Relaxed structures from a DFT study of an adlayer of acac on Ir(100)

They can include metastable forms and reference structures, such as a clean host or a free molecule. Learned potentials proposed many of the starting structures, and made any amorphous part.

A slab (C10H14Ir125O4), relaxed in rev-vdW-DF2 with the first 75 atoms held:
153
Lattice="13.643 0 0 0 13.643 0 0 0 27.5" pbc="T T F"
Ir 0 0 6
Ir 2.729 0 6
Ir 5.457 0 6
Ir 8.186 0 6
Ir 10.914 0 6
Ir 0 2.729 6
Ir 2.729 2.729 6
Ir 5.457 2.729 6
Ir 8.186 2.729 6
Ir 10.914 2.729 6
Ir 0 5.457 6
Ir 2.729 5.457 6
Ir 5.457 5.457 6
Ir 8.186 5.457 6
Ir 10.914 5.457 6
Ir 0 8.186 6
Ir 2.729 8.186 6
Ir 5.457 8.186 6
Ir 8.186 8.186 6
Ir 10.914 8.186 6
Ir 0 10.914 6
Ir 2.729 10.914 6
Ir 5.457 10.914 6
Ir 8.186 10.914 6
Ir 10.914 10.914 6
Ir 1.364 1.364 7.929
Ir 4.093 1.364 7.929
Ir 6.822 1.364 7.929
Ir 9.55 1.364 7.929
Ir 12.279 1.364 7.929
Ir 1.364 4.093 7.929
Ir 4.093 4.093 7.929
Ir 6.822 4.093 7.929
Ir 9.55 4.093 7.929
Ir 12.279 4.093 7.929
Ir 1.364 6.822 7.929
Ir 4.093 6.822 7.929
Ir 6.822 6.822 7.929
Ir 9.55 6.822 7.929
Ir 12.279 6.822 7.929
Ir 1.364 9.55 7.929
Ir 4.093 9.55 7.929
Ir 6.822 9.55 7.929
Ir 9.55 9.55 7.929
Ir 12.279 9.55 7.929
Ir 1.364 12.279 7.929
Ir 4.093 12.279 7.929
Ir 6.822 12.279 7.929
Ir 9.55 12.279 7.929
Ir 12.279 12.279 7.929
Ir 0 0 9.859
Ir 2.729 0 9.859
Ir 5.457 0 9.859
Ir 8.186 0 9.859
Ir 10.914 0 9.859
Ir 0 2.729 9.859
Ir 2.729 2.729 9.859
Ir 5.457 2.729 9.859
Ir 8.186 2.729 9.859
Ir 10.914 2.729 9.859
Ir 0 5.457 9.859
Ir 2.729 5.457 9.859
Ir 5.457 5.457 9.859
Ir 8.186 5.457 9.859
Ir 10.914 5.457 9.859
Ir 0 8.186 9.859
Ir 2.729 8.186 9.859
Ir 5.457 8.186 9.859
Ir 8.186 8.186 9.859
Ir 10.914 8.186 9.859
Ir 0 10.914 9.859
Ir 2.729 10.914 9.859
Ir 5.457 10.914 9.859
Ir 8.186 10.914 9.859
Ir 10.914 10.914 9.859
Ir 6.833 1.341 11.82
Ir 1.364 1.369 11.793
Ir 4.102 1.38 11.807
Ir 12.266 1.351 11.82
Ir 1.361 4.095 11.797
Ir 4.094 4.098 11.813
Ir 6.819 4.087 11.813
Ir 9.548 4.092 11.805
Ir 12.287 4.091 11.792
Ir 1.365 6.831 11.798
Ir 4.108 6.811 11.827
Ir 9.535 6.805 11.818
Ir 12.285 6.832 11.793
Ir 1.363 9.549 11.803
Ir 4.088 9.544 11.798
Ir 9.554 9.537 11.809
Ir 6.834 9.555 11.815
Ir 12.268 9.562 11.822
Ir 1.368 12.278 11.799
Ir 4.083 12.277 11.794
Ir 6.823 12.275 11.806
Ir 9.553 12.274 11.813
Ir 12.278 12.283 11.814
Ir 9.541 1.346 11.857
Ir 6.818 6.796 11.85
Ir 0.036 0.009 13.616
Ir 2.729 0.003 13.62
Ir 0.001 2.732 13.624
Ir 2.706 2.729 13.617
Ir 10.939 2.756 13.623
Ir 0 5.46 13.62
Ir 2.694 5.466 13.615
Ir 10.95 5.465 13.611
Ir -0.001 8.187 13.626
Ir 2.727 8.192 13.628
Ir 5.456 8.213 13.631
Ir 8.187 8.191 13.628
Ir 10.916 8.168 13.623
Ir 0.021 10.918 13.62
Ir 2.728 10.914 13.624
Ir 5.434 10.914 13.616
Ir 5.419 13.629 13.61
Ir 8.149 0 13.687
Ir 10.946 0.026 13.702
Ir 5.408 2.714 13.712
Ir 8.236 2.737 13.708
Ir 5.421 5.481 13.708
Ir 8.222 5.482 13.708
Ir 8.135 10.902 13.718
Ir 10.962 10.904 13.716
C 6.835 2.864 15.597
O 5.466 4.896 15.622
O 8.189 4.908 15.629
C 9.535 11.078 15.619
O 8.17 13.113 15.627
O 10.899 13.109 15.624
C 5.519 3.546 15.7
C 8.146 3.557 15.699
C 8.222 11.759 15.709
C 10.851 11.757 15.702
H 6.844 1.862 16.034
H 9.535 10.079 16.062
H 3.514 3.302 16.432
H 10.159 3.319 16.407
H 6.206 11.515 16.407
H 12.863 11.522 16.417
H 4.562 1.876 16.707
H 9.131 1.87 16.654
C 4.532 2.973 16.695
C 9.148 2.968 16.669
H 7.248 10.092 16.707
H 11.824 10.092 16.705
C 7.22 11.189 16.688
C 11.849 11.189 16.689
H 8.912 3.326 17.687
H 4.772 3.36 17.7
H 7.443 11.579 17.697
H 11.616 11.577 17.696

A slab (C10H14Ir125O4), relaxed in rev-vdW-DF2 with the first 75 atoms held:
153
Lattice="13.643 0 0 0 13.643 0 0 0 27.5" pbc="T T F"
Ir 0 0 6
Ir 2.729 0 6
Ir 5.457 0 6
Ir 8.186 0 6
Ir 10.914 0 6
Ir 0 2.729 6
Ir 2.729 2.729 6
Ir 5.457 2.729 6
Ir 8.186 2.729 6
Ir 10.914 2.729 6
Ir 0 5.457 6
Ir 2.729 5.457 6
Ir 5.457 5.457 6
Ir 8.186 5.457 6
Ir 10.914 5.457 6
Ir 0 8.186 6
Ir 2.729 8.186 6
Ir 5.457 8.186 6
Ir 8.186 8.186 6
Ir 10.914 8.186 6
Ir 0 10.914 6
Ir 2.729 10.914 6
Ir 5.457 10.914 6
Ir 8.186 10.914 6
Ir 10.914 10.914 6
Ir 1.364 1.364 7.929
Ir 4.093 1.364 7.929
Ir 6.822 1.364 7.929
Ir 9.55 1.364 7.929
Ir 12.279 1.364 7.929
Ir 1.364 4.093 7.929
Ir 4.093 4.093 7.929
Ir 6.822 4.093 7.929
Ir 9.55 4.093 7.929
Ir 12.279 4.093 7.929
Ir 1.364 6.822 7.929
Ir 4.093 6.822 7.929
Ir 6.822 6.822 7.929
Ir 9.55 6.822 7.929
Ir 12.279 6.822 7.929
Ir 1.364 9.55 7.929
Ir 4.093 9.55 7.929
Ir 6.822 9.55 7.929
Ir 9.55 9.55 7.929
Ir 12.279 9.55 7.929
Ir 1.364 12.279 7.929
Ir 4.093 12.279 7.929
Ir 6.822 12.279 7.929
Ir 9.55 12.279 7.929
Ir 12.279 12.279 7.929
Ir 0 0 9.859
Ir 2.729 0 9.859
Ir 5.457 0 9.859
Ir 8.186 0 9.859
Ir 10.914 0 9.859
Ir 0 2.729 9.859
Ir 2.729 2.729 9.859
Ir 5.457 2.729 9.859
Ir 8.186 2.729 9.859
Ir 10.914 2.729 9.859
Ir 0 5.457 9.859
Ir 2.729 5.457 9.859
Ir 5.457 5.457 9.859
Ir 8.186 5.457 9.859
Ir 10.914 5.457 9.859
Ir 0 8.186 9.859
Ir 2.729 8.186 9.859
Ir 5.457 8.186 9.859
Ir 8.186 8.186 9.859
Ir 10.914 8.186 9.859
Ir 0 10.914 9.859
Ir 2.729 10.914 9.859
Ir 5.457 10.914 9.859
Ir 8.186 10.914 9.859
Ir 10.914 10.914 9.859
Ir 4.077 1.352 11.819
Ir 6.824 1.369 11.792
Ir 9.555 1.386 11.809
Ir 12.296 1.355 11.825
Ir 1.338 4.089 11.849
Ir 4.091 4.092 11.795
Ir 6.818 4.097 11.799
Ir 9.538 4.094 11.816
Ir 12.271 4.091 11.814
Ir 1.355 6.799 11.817
Ir 4.097 6.826 11.797
Ir 6.823 6.827 11.804
Ir 9.556 6.81 11.821
Ir 12.278 6.82 11.806
Ir 1.372 9.539 11.802
Ir 6.823 9.547 11.805
Ir 9.544 9.548 11.8
Ir 4.083 9.561 11.82
Ir 12.288 9.564 11.809
Ir 1.372 12.272 11.809
Ir 4.094 12.282 11.814
Ir 6.828 12.277 11.799
Ir 9.541 12.276 11.795
Ir 12.279 12.277 11.803
Ir 1.359 1.355 11.864
Ir 5.494 0.008 13.614
Ir 8.187 0.005 13.62
Ir 5.459 2.733 13.623
Ir 8.162 2.727 13.622
Ir 2.76 2.753 13.636
Ir 2.755 5.46 13.628
Ir 5.456 5.458 13.623
Ir 8.164 5.461 13.623
Ir 0.005 8.198 13.608
Ir 2.733 8.165 13.622
Ir 5.456 8.187 13.626
Ir 8.186 8.187 13.629
Ir 10.918 8.209 13.618
Ir 5.481 10.916 13.62
Ir 8.188 10.914 13.627
Ir 10.892 10.915 13.618
Ir 10.881 13.629 13.607
Ir 2.766 0.024 13.704
Ir 0.02 2.716 13.707
Ir 10.901 2.681 13.717
Ir 0.023 5.494 13.702
Ir 10.896 5.509 13.714
Ir 2.781 10.898 13.717
Ir 13.596 10.896 13.711
Ir 13.613 13.626 13.683
O 13.103 2.763 15.621
C 11.056 4.098 15.601
O 13.085 5.473 15.622
C 1.378 11.059 15.608
O 0.001 13.082 15.613
O 2.725 13.103 15.621
C 11.754 2.792 15.703
C 11.736 5.416 15.701
C 0.059 11.732 15.7
C 2.685 11.752 15.702
H 10.058 4.093 16.045
H 1.385 10.06 16.048
H 11.575 0.789 16.446
H 11.474 7.423 16.412
H 4.701 11.525 16.406
H 11.695 11.474 16.422
H 10.101 1.787 16.689
C 11.198 1.792 16.694
H 10.062 6.366 16.709
C 11.158 6.405 16.691
H 3.668 10.093 16.701
H 12.756 10.063 16.712
C 3.689 11.19 16.685
C 12.715 11.159 16.694
H 11.56 2.055 17.703
H 11.554 6.179 17.696
H 3.46 11.579 17.692
H 12.947 11.552 17.699

A slab (C10H14Ir125O4), relaxed in rev-vdW-DF2 with the first 75 atoms held:
153
Lattice="13.643 0 0 0 13.643 0 0 0 27.5" pbc="T T F"
Ir 0 0 6
Ir 2.729 0 6
Ir 5.457 0 6
Ir 8.186 0 6
Ir 10.914 0 6
Ir 0 2.729 6
Ir 2.729 2.729 6
Ir 5.457 2.729 6
Ir 8.186 2.729 6
Ir 10.914 2.729 6
Ir 0 5.457 6
Ir 2.729 5.457 6
Ir 5.457 5.457 6
Ir 8.186 5.457 6
Ir 10.914 5.457 6
Ir 0 8.186 6
Ir 2.729 8.186 6
Ir 5.457 8.186 6
Ir 8.186 8.186 6
Ir 10.914 8.186 6
Ir 0 10.914 6
Ir 2.729 10.914 6
Ir 5.457 10.914 6
Ir 8.186 10.914 6
Ir 10.914 10.914 6
Ir 1.364 1.364 7.929
Ir 4.093 1.364 7.929
Ir 6.822 1.364 7.929
Ir 9.55 1.364 7.929
Ir 12.279 1.364 7.929
Ir 1.364 4.093 7.929
Ir 4.093 4.093 7.929
Ir 6.822 4.093 7.929
Ir 9.55 4.093 7.929
Ir 12.279 4.093 7.929
Ir 1.364 6.822 7.929
Ir 4.093 6.822 7.929
Ir 6.822 6.822 7.929
Ir 9.55 6.822 7.929
Ir 12.279 6.822 7.929
Ir 1.364 9.55 7.929
Ir 4.093 9.55 7.929
Ir 6.822 9.55 7.929
Ir 9.55 9.55 7.929
Ir 12.279 9.55 7.929
Ir 1.364 12.279 7.929
Ir 4.093 12.279 7.929
Ir 6.822 12.279 7.929
Ir 9.55 12.279 7.929
Ir 12.279 12.279 7.929
Ir 0 0 9.859
Ir 2.729 0 9.859
Ir 5.457 0 9.859
Ir 8.186 0 9.859
Ir 10.914 0 9.859
Ir 0 2.729 9.859
Ir 2.729 2.729 9.859
Ir 5.457 2.729 9.859
Ir 8.186 2.729 9.859
Ir 10.914 2.729 9.859
Ir 0 5.457 9.859
Ir 2.729 5.457 9.859
Ir 5.457 5.457 9.859
Ir 8.186 5.457 9.859
Ir 10.914 5.457 9.859
Ir 0 8.186 9.859
Ir 2.729 8.186 9.859
Ir 5.457 8.186 9.859
Ir 8.186 8.186 9.859
Ir 10.914 8.186 9.859
Ir 0 10.914 9.859
Ir 2.729 10.914 9.859
Ir 5.457 10.914 9.859
Ir 8.186 10.914 9.859
Ir 10.914 10.914 9.859
Ir 1.365 1.334 11.847
Ir 4.085 1.366 11.836
Ir 6.826 1.374 11.799
Ir 9.539 1.389 11.814
Ir 12.294 1.351 11.82
Ir 1.359 4.088 11.792
Ir 4.082 4.093 11.807
Ir 6.816 4.096 11.816
Ir 12.27 4.092 11.795
Ir 1.364 6.822 11.796
Ir 4.104 6.81 11.816
Ir 6.825 6.822 11.813
Ir 9.539 6.806 11.827
Ir 12.272 6.826 11.798
Ir 1.365 9.539 11.815
Ir 9.558 9.546 11.793
Ir 4.077 9.56 11.817
Ir 6.822 9.551 11.794
Ir 12.294 9.559 11.821
Ir 1.366 12.272 11.818
Ir 4.088 12.281 11.807
Ir 6.826 12.272 11.787
Ir 9.554 12.276 11.787
Ir 12.283 12.28 11.81
Ir 9.523 4.096 11.854
Ir 10.882 0.005 13.613
Ir 10.942 2.729 13.631
Ir 2.709 2.755 13.627
Ir 13.64 2.756 13.628
Ir 0 5.456 13.62
Ir 2.706 5.457 13.621
Ir 10.942 5.461 13.631
Ir -0.001 8.164 13.623
Ir 2.731 8.162 13.624
Ir 5.457 8.208 13.619
Ir 8.193 8.224 13.617
Ir 10.92 8.188 13.627
Ir 5.478 10.917 13.617
Ir 8.188 10.914 13.618
Ir 10.893 10.916 13.618
Ir 5.495 13.628 13.607
Ir 8.192 13.61 13.607
Ir 2.767 0.028 13.706
Ir 13.61 0.022 13.701
Ir 5.442 2.681 13.712
Ir 8.21 2.694 13.704
Ir 5.444 5.507 13.713
Ir 8.207 5.493 13.703
Ir 2.781 10.899 13.716
Ir 13.595 10.902 13.714
O 7.632 2.724 15.619
C 5.599 4.087 15.605
O 7.635 5.449 15.623
C 1.365 11.063 15.606
O 0.007 13.099 15.621
O 2.734 13.096 15.626
C 6.282 2.772 15.698
C 6.286 5.4 15.702
C 0.053 11.749 15.704
C 2.681 11.745 15.701
H 4.601 4.088 16.047
H 1.364 10.065 16.049
H 6.052 0.759 16.401
H 6.051 7.409 16.423
H 4.69 11.494 16.42
H 11.686 11.515 16.42
H 4.609 1.782 16.677
C 5.707 1.769 16.675
H 4.621 6.367 16.709
C 5.718 6.394 16.693
H 3.638 10.076 16.713
H 12.725 10.086 16.71
C 3.672 11.173 16.692
C 12.7 11.183 16.692
H 6.082 1.999 17.687
H 6.108 6.157 17.699
H 3.44 11.567 17.697
H 12.934 11.575 17.697

A slab (C15H21Ir125O6), relaxed in rev-vdW-DF2 with the first 75 atoms held:
167
Lattice="13.643 0 0 0 13.643 0 0 0 27.5" pbc="T T F"
Ir 0 0 6
Ir 2.729 0 6
Ir 5.457 0 6
Ir 8.186 0 6
Ir 10.914 0 6
Ir 0 2.729 6
Ir 2.729 2.729 6
Ir 5.457 2.729 6
Ir 8.186 2.729 6
Ir 10.914 2.729 6
Ir 0 5.457 6
Ir 2.729 5.457 6
Ir 5.457 5.457 6
Ir 8.186 5.457 6
Ir 10.914 5.457 6
Ir 0 8.186 6
Ir 2.729 8.186 6
Ir 5.457 8.186 6
Ir 8.186 8.186 6
Ir 10.914 8.186 6
Ir 0 10.914 6
Ir 2.729 10.914 6
Ir 5.457 10.914 6
Ir 8.186 10.914 6
Ir 10.914 10.914 6
Ir 1.364 1.364 7.929
Ir 4.093 1.364 7.929
Ir 6.822 1.364 7.929
Ir 9.55 1.364 7.929
Ir 12.279 1.364 7.929
Ir 1.364 4.093 7.929
Ir 4.093 4.093 7.929
Ir 6.822 4.093 7.929
Ir 9.55 4.093 7.929
Ir 12.279 4.093 7.929
Ir 1.364 6.822 7.929
Ir 4.093 6.822 7.929
Ir 6.822 6.822 7.929
Ir 9.55 6.822 7.929
Ir 12.279 6.822 7.929
Ir 1.364 9.55 7.929
Ir 4.093 9.55 7.929
Ir 6.822 9.55 7.929
Ir 9.55 9.55 7.929
Ir 12.279 9.55 7.929
Ir 1.364 12.279 7.929
Ir 4.093 12.279 7.929
Ir 6.822 12.279 7.929
Ir 9.55 12.279 7.929
Ir 12.279 12.279 7.929
Ir 0 0 9.859
Ir 2.729 0 9.859
Ir 5.457 0 9.859
Ir 8.186 0 9.859
Ir 10.914 0 9.859
Ir 0 2.729 9.859
Ir 2.729 2.729 9.859
Ir 5.457 2.729 9.859
Ir 8.186 2.729 9.859
Ir 10.914 2.729 9.859
Ir 0 5.457 9.859
Ir 2.729 5.457 9.859
Ir 5.457 5.457 9.859
Ir 8.186 5.457 9.859
Ir 10.914 5.457 9.859
Ir 0 8.186 9.859
Ir 2.729 8.186 9.859
Ir 5.457 8.186 9.859
Ir 8.186 8.186 9.859
Ir 10.914 8.186 9.859
Ir 0 10.914 9.859
Ir 2.729 10.914 9.859
Ir 5.457 10.914 9.859
Ir 8.186 10.914 9.859
Ir 10.914 10.914 9.859
Ir 4.087 1.365 11.83
Ir 6.828 1.37 11.794
Ir 9.545 1.398 11.817
Ir 12.295 1.355 11.821
Ir 1.329 4.09 11.839
Ir 4.08 4.093 11.8
Ir 6.809 4.096 11.81
Ir 9.511 4.093 11.841
Ir 12.268 4.091 11.805
Ir 1.354 6.804 11.812
Ir 4.106 6.812 11.81
Ir 6.827 6.825 11.808
Ir 9.546 6.798 11.831
Ir 12.275 6.821 11.802
Ir 1.373 9.54 11.801
Ir 9.554 9.549 11.786
Ir 4.08 9.562 11.814
Ir 6.821 9.552 11.793
Ir 12.293 9.565 11.808
Ir 1.373 12.272 11.808
Ir 4.09 12.282 11.806
Ir 6.825 12.271 11.786
Ir 9.551 12.274 11.782
Ir 12.283 12.275 11.8
Ir 1.359 1.351 11.856
Ir 2.736 2.752 13.63
Ir 2.732 5.46 13.623
Ir 0.006 8.198 13.607
Ir 2.734 8.164 13.62
Ir 5.457 8.209 13.618
Ir 8.194 8.225 13.614
Ir 10.92 8.209 13.616
Ir 5.479 10.917 13.615
Ir 8.19 10.913 13.617
Ir 10.893 10.915 13.613
Ir 5.496 13.629 13.605
Ir 8.194 13.61 13.604
Ir 10.883 13.627 13.604
Ir 2.768 0.029 13.704
Ir 0.024 2.715 13.711
Ir 5.445 2.682 13.715
Ir 8.184 2.694 13.684
Ir 10.925 2.68 13.707
Ir 0.025 5.497 13.706
Ir 5.445 5.507 13.716
Ir 8.182 5.493 13.685
Ir 10.919 5.511 13.706
Ir 2.783 10.898 13.715
Ir 13.598 10.898 13.709
Ir 13.615 13.626 13.68
O 7.656 2.726 15.622
O 13.1 2.761 15.628
C 5.62 4.083 15.623
C 11.046 4.096 15.584
O 7.656 5.444 15.625
O 13.079 5.472 15.629
C 1.374 11.062 15.608
O 0 13.088 15.613
O 2.733 13.102 15.625
C 6.301 2.77 15.701
C 11.749 2.791 15.697
C 6.301 5.397 15.704
C 11.729 5.414 15.695
C 0.057 11.737 15.699
C 2.686 11.75 15.697
H 10.039 4.09 16.014
H 1.378 10.063 16.048
H 4.621 4.083 16.064
H 6.077 0.748 16.381
H 11.545 0.788 16.437
H 6.056 7.414 16.4
H 11.449 7.418 16.413
H 4.701 11.496 16.4
H 11.687 11.47 16.405
H 4.633 1.764 16.672
C 5.731 1.754 16.667
H 10.078 1.805 16.669
C 11.176 1.795 16.682
H 10.035 6.348 16.681
H 4.637 6.365 16.712
C 5.734 6.4 16.686
C 11.132 6.397 16.68
H 3.647 10.083 16.709
H 12.756 10.07 16.723
C 3.684 11.18 16.684
C 12.707 11.167 16.689
H 6.105 1.973 17.683
H 11.534 2.053 17.695
H 6.133 6.179 17.693
H 11.512 6.166 17.691
H 3.461 11.58 17.689
H 12.927 11.575 17.692

A slab (C15H21Ir125O6), relaxed in rev-vdW-DF2 with the first 75 atoms held:
167
Lattice="13.643 0 0 0 13.643 0 0 0 27.5" pbc="T T F"
Ir 0 0 6
Ir 2.729 0 6
Ir 5.457 0 6
Ir 8.186 0 6
Ir 10.914 0 6
Ir 0 2.729 6
Ir 2.729 2.729 6
Ir 5.457 2.729 6
Ir 8.186 2.729 6
Ir 10.914 2.729 6
Ir 0 5.457 6
Ir 2.729 5.457 6
Ir 5.457 5.457 6
Ir 8.186 5.457 6
Ir 10.914 5.457 6
Ir 0 8.186 6
Ir 2.729 8.186 6
Ir 5.457 8.186 6
Ir 8.186 8.186 6
Ir 10.914 8.186 6
Ir 0 10.914 6
Ir 2.729 10.914 6
Ir 5.457 10.914 6
Ir 8.186 10.914 6
Ir 10.914 10.914 6
Ir 1.364 1.364 7.929
Ir 4.093 1.364 7.929
Ir 6.822 1.364 7.929
Ir 9.55 1.364 7.929
Ir 12.279 1.364 7.929
Ir 1.364 4.093 7.929
Ir 4.093 4.093 7.929
Ir 6.822 4.093 7.929
Ir 9.55 4.093 7.929
Ir 12.279 4.093 7.929
Ir 1.364 6.822 7.929
Ir 4.093 6.822 7.929
Ir 6.822 6.822 7.929
Ir 9.55 6.822 7.929
Ir 12.279 6.822 7.929
Ir 1.364 9.55 7.929
Ir 4.093 9.55 7.929
Ir 6.822 9.55 7.929
Ir 9.55 9.55 7.929
Ir 12.279 9.55 7.929
Ir 1.364 12.279 7.929
Ir 4.093 12.279 7.929
Ir 6.822 12.279 7.929
Ir 9.55 12.279 7.929
Ir 12.279 12.279 7.929
Ir 0 0 9.859
Ir 2.729 0 9.859
Ir 5.457 0 9.859
Ir 8.186 0 9.859
Ir 10.914 0 9.859
Ir 0 2.729 9.859
Ir 2.729 2.729 9.859
Ir 5.457 2.729 9.859
Ir 8.186 2.729 9.859
Ir 10.914 2.729 9.859
Ir 0 5.457 9.859
Ir 2.729 5.457 9.859
Ir 5.457 5.457 9.859
Ir 8.186 5.457 9.859
Ir 10.914 5.457 9.859
Ir 0 8.186 9.859
Ir 2.729 8.186 9.859
Ir 5.457 8.186 9.859
Ir 8.186 8.186 9.859
Ir 10.914 8.186 9.859
Ir 0 10.914 9.859
Ir 2.729 10.914 9.859
Ir 5.457 10.914 9.859
Ir 8.186 10.914 9.859
Ir 10.914 10.914 9.859
Ir 1.367 1.375 11.817
Ir 4.076 1.372 11.809
Ir 6.835 1.362 11.788
Ir 9.553 1.366 11.784
Ir 12.282 1.372 11.793
Ir 1.382 4.083 11.819
Ir 4.083 4.09 11.798
Ir 6.8 4.071 11.815
Ir 9.547 4.089 11.786
Ir 12.275 4.092 11.791
Ir 1.358 6.834 11.815
Ir 4.103 6.85 11.816
Ir 6.802 6.804 11.823
Ir 9.549 6.845 11.829
Ir 12.271 6.824 11.802
Ir 6.836 9.542 11.801
Ir 9.589 9.547 11.841
Ir 1.372 9.557 11.794
Ir 4.131 9.553 11.839
Ir 12.293 9.551 11.81
Ir 1.37 12.29 11.825
Ir 4.105 12.267 11.806
Ir 6.823 12.275 11.804
Ir 9.557 12.251 11.825
Ir 12.279 12.278 11.801
Ir 5.467 0.011 13.602
Ir 8.195 0.018 13.613
Ir 10.909 0.034 13.61
Ir 13.63 0.025 13.618
Ir 8.208 2.72 13.62
Ir 10.913 2.725 13.618
Ir 13.629 2.732 13.626
Ir 8.191 5.43 13.617
Ir 10.903 5.421 13.61
Ir 13.617 5.443 13.611
Ir 2.718 8.214 13.616
Ir 2.728 10.911 13.622
Ir 5.51 2.707 13.683
Ir 5.503 5.419 13.671
Ir 2.638 5.532 13.66
Ir 0.01 8.141 13.721
Ir 8.174 8.13 13.71
Ir 5.434 8.161 13.705
Ir 10.913 8.152 13.684
Ir 5.439 10.948 13.708
Ir 10.92 10.95 13.682
Ir 0.011 10.969 13.714
Ir 8.181 10.961 13.701
Ir 2.732 13.545 13.682
Ir 2.679 2.877 13.808
O 3.097 1.292 15.235
O 4.027 5.15 15.206
C 3.605 3.834 15.523
O 5.995 8.198 15.631
O 11.435 8.191 15.625
C 8.054 9.532 15.589
C 13.478 9.543 15.621
O 6.034 10.931 15.635
O 11.446 10.908 15.623
C 4.384 1.491 15.654
C 4.774 2.885 15.662
C 7.348 8.23 15.698
C 12.79 8.234 15.705
C 7.388 10.858 15.691
C 12.802 10.86 15.699
H 9.062 9.519 16.014
H 0.834 9.54 16.063
H 5.571 3.179 16.362
H 7.581 6.219 16.414
H 13.018 6.216 16.399
H 7.754 12.862 16.378
H 13.039 12.875 16.407
H 4.751 13.104 16.357
H 1.845 4.597 16.526
C 4.919 0.505 16.651
C 2.669 3.897 16.72
C 7.924 7.232 16.679
C 13.352 7.226 16.684
H 0.807 7.25 16.703
H 9.022 7.254 16.678
H 9.102 11.733 16.694
H 0.824 11.835 16.699
C 8.009 11.832 16.671
C 13.37 11.861 16.684
H 5.992 0.668 16.809
H 2.244 2.908 16.937
H 4.395 0.689 17.61
H 3.236 4.248 17.601
H 7.553 7.471 17.692
H 12.962 7.45 17.694
H 7.6 11.639 17.679
H 12.982 11.631 17.692
